First-principles data

gallium monoarsenide (GaAs) (No. 216), Te_As at the Ga-core Lomer edge dislocation, Burgers vector 1/2⟨110⟩, line along ⟨110⟩, glide plane (001), core structure: 5/7 ring, one defect per 16.0 Å of line by r²SCAN (remark: the crystal between the cell's cores is strongly sheared) → Te nearest-neighbour distance at the dislocation core (q = +1) 2.74 angstrom, Löwdin atomic charge of Te at the dislocation core (defect charge state +1) 0.16 e, lowest-energy site to core center distance (q = +1) 2.6 angstrom, percentage excess in Voronoi volume, in the pristine core, at its preferred site in charge state +1 23.7 %